DFT (PBEsol) run on Pb2GeS3 [P-3m1], -1.2% biaxial strain in the (0001) plane finished: energy relative to the unstrained cell = 1.949 meV/atom, mean in-plane stress, positive in tension = -1.098 GPa
PBE+D3(BJ) run on Zr2WMoS8 (zirconium tungsten molybdenum sulfide) [P3m1, No. 156], P = 3 GPa (remark: doubtful) finished: density of states within about 0.4 eV of the Fermi level = 0.164 states/eV per atom